Computed values

Calculations on Cs2KRbSeS (space group I212121) with r2SCAN+rVV10+SOC (remark: doubtful: it includes the strain energy of another functional's geometry) yield an energy of mixing from Cs2KRbS2 and Cs2KRbSe2 in the P-4m2 structure of 1.900 meV/atom.